Calculated properties

[HSE] Sr-Ni-Cu compound Sr2NiCu, slab cut parallel to the (10-10) plane, thickness ≈ 7 Å, indices referred to the ordered cell, Co substituted for the outermost Cu: magnetization M = 0.2 μ_B/atom
[optPBE-vdW] Ag2GeSiTe4 in Fmm2 (remark: doubtful: it includes the strain energy of another functional's geometry): formation energy from the elements = 0.0 eV/atom
[r²SCAN] Fe-Pt-Ni compound Fe3Pt2Ni7 in P4/mmm, #123, neutral missing Ni atom (next to 4 Fe, 6 Ni and 2 Pt), supercell of 48 atoms: mean outward displacement of first-shell atoms from the defect site = -0.024 Å, maximum host-atom displacement Δr_max = 0.088 Å
[r2SCAN+D3(BJ)] strontium platinum iodide Sr2PtI in P21/m, #11, neutral missing I atom, supercell of 32 atoms: density of states within about 0.4 eV of the Fermi energy = 0.428 states/eV per atom